{"compound": "the gas-phase reaction Al(CH3CH(CH3)O)(CH3)2 + cyclo[NHSiH2NHSiH2] → Al(cyclo[NSiH2NHSiH2])(CH3CH(CH3)O)(CH3) + CH4", "system": "second reactant: a molecular model of a silazane ring of two Si; surface modeled: silicon nitride", "method": "ωB97X-D3(BJ)", "r(Al–C) of the reacting bond in the first reactant [angstrom]": 1.95, "Mayer bond index for the Al-C bond that reacts in the first reactant": 1.08, "Al partial charge in the first reactant (Hirshfeld scheme) [e]": 0.61}
{"compound": "gas-phase reaction Al(CH3CH(CH3)O)(CH3)2 + Si(OH)2(OSiH3)2 → Al(OSi(OH)(OSiH3)2)(CH3CH(CH3)O)(CH3) + CH4", "system": "second reactant: a molecular model of a geminal silanol; surface modeled: silica", "method": "ωB97X-D3(BJ)", "r(Al–C) of the reacting bond in the first reactant [angstrom]": 1.95, "Mayer bond index for the Al-C bond that reacts in the first reactant": 1.08, "Al partial charge in the first reactant (Hirshfeld scheme) [e]": 0.61, "r(H-O) for the reacting bond of reactant 2 [angstrom]": 0.96, "second-reactant Mayer bond order for the H–O bond that undergoes reaction": 0.93}